According to r²SCAN+U, Ca$_3$ZnCoO$_6$ (space group C2/c) has an elastic constant (C11) of 242 GPa, an elastic constant (C12) of 77.8 GPa, an elastic constant (C13) of 115 GPa, an elastic constant (C22) of 233 GPa, an elastic constant (C23) of 90.0 GPa and an elastic constant (C33) of 211 GPa.